Computed values

Q: What does HSE06 give for O vacancy with added H near the amorphous Al2O3/amorphous InGaZnO4 interface (2.5 angstroms inside the InGaZnO4 (amorphous) from interface 2) (remark: one site in one model; a nearby site is lower; a lower state of another sort isn't counted; a lower structure may be missing; the passivant doesn't stay bonded at the defect; includes a wider rearrangement of the stack; its depth differs with its charge; not checked against measurements)?
A: The passivation energy with respect to molecular H2 for E_F at midgap of amorphous InGaZnO4 (exothermic < 0) is -2.75 eV.